Simulation summary

| crystal | symmetry | functional | volume [Å³ per atom] |
|---|---|---|---|
| MoNa₂O₂Te₂ | C2/c | hybrid DFT (HSE06) | 28 |